crystal & symmetry & method & result \\
\hline
VRh2Ga & Fm-3m & DFT (r2SCAN) & E_form -0.58 eV/atom \\
HfNi4Au & F-43m & DFT (r2SCAN) & lowest ω_opt(Γ) (< 0 if imaginary) 123.2 cm-1 \\
ScPSe & I4/mmm & SOGGA11 & E_form -1.35 eV/atom \\
PtAu2Zn & I-4m2 & DFT (r2SCAN) & E_form -0.21 eV/atom \\
ZrScPd4Zn6 & I4mm & DFT-PBEsol & atomic volume 15.2 Å3/atom \\
RuPdSi2 & Pmc21 & DFT (r2SCAN) & ρ 7.830 g/cc; mean NN distance 2.409 Å; unit-cell edge length a 3.106 Å; b-axis lattice constant 6.389 Å; lattice constant c 5.635 Å; average distance from the Ru site to its 10 nearest neighbors 2.637 Å \\
Nb2WMoC4 & P3m1 & DFT (LDA) & average DOS within approximately ±0.2 eV of the Fermi level 0.416 states/eV per atom \\
HfTaN & P3m1 & hybrid DFT (HSE06) & atomic volume 14.2 Å3/atom \\
Sr2LaTaO6 & R-3 & r2SCAN+rVV10 & atomic volume 15.1 Å3/atom \\
Ta3HfW2 & P4/mmm & PET-OMat-S (machine-learned potential) & K0 182 GPa \\
CsClF6 & R-3m & PET-MAD-S 1.6+D3(BJ) (machine-learned potential) & atomic volume 17.1 Å3/atom \\
InGaAlBP4 & I-4 & DFT (r2SCAN) & calculated minimum direct energy gap 1.437 eV \\